crystal & theory & remark & log10 of the high-pressure rate constant in s⁻¹ (200 °C) & log10 of the high-pressure rate constant in s⁻¹ (300 °C) & log10 of the high-pressure rate constant in s⁻¹ (400 °C) \\
\hline
gas-phase reaction Hf(OEt)4 → HfH(OEt)3 + MeCHO & transition-state theory on ωB97M-V & not checked against measurements; the saddle lies below the separated products & -10.1 & -6.1 & -3.3 \\